Computed values

Crystal & System & Theory & Remark & Si 2p3/2 XPS binding energy referred to the vacuum level of the surface before adsorption and calibrated to a single measured peak [eV] & Si 2p3/2 relative binding energy (substrate line set to zero) [eV] \\
\hline
Si(100)-(2×1), with one H on each dimer atom & surface Si atom (bonded to 3 Si, and to Si of the adsorbate; level with the adsorbate-free surface's top heavy atom) beside the adsorbed product of the step Si-H* + SiCl4 → Si-SiCl3* + HCl, coverage 0.85 per nm² & HSE06 ΔSCF on r²SCAN+rVV10 geometries & its lab check passed, but had no case like this; the product may have lower forms & 104.14 & 0.23 \\
α-cristobalite SiO2(101) with 2.4 OSiMe3 and 2.4 OH per nm² & surface Si atom (bonded to O and 2 C, and to O of the adsorbate; 1.3 Å below the adsorbate-free surface's top heavy atom) beside reacted CO2 (turned into C2H3O2 (with CH3 from the slab, on Si)), coverage 0.61 per nm² & HSE06 ΔSCF on r²SCAN+rVV10 geometries & its lab check passed, but had no case like this; one of several forms of this termination; other products may be lower & 107.13 & -0.74 \\